Task: estimate the r2SCAN+rVV10 with HSE06 band edges result for a BaPdS2(110)/CdZnTe2(100) [zincblende (110)] stack.
Answer: valence offset (film less substrate) -0.494 eV and conduction offset (film less substrate) -0.821 eV